Simulation summary

compound & case & functional & remark & quadrupole coupling eQVzz/h of ⁴⁷Ti [MHz] & field-gradient asymmetry η \\
\hline
rutile (TiO$_{2}$) & H$_{\mathrm{i}}$-H$_{\mathrm{i}}$ complex, charge 0, spin 1, about C1 symmetry, nucleus: Ti with 6 O at 1.99 to 2.04 Å, 5.46 Å from the atom with the most spin & HSE06 hybrid DFT & not checked against measurements & 30.5 & 0.10 \\